crystal & system & method & remark & per-solute average segregation energy vs. the ground-state site in bulk Ru, negative if bound [eV] \\
\hline
F at the 70° (10 6̄ 4̄ 1)/(8 6̄ 2̄ 9̄) asymmetric GB in hcp Ru & lowest arrangement found, 1.99 solute atoms per nm² & RPBE & not checked against measurements; the solute changed the boundary's structure & -3.04 \\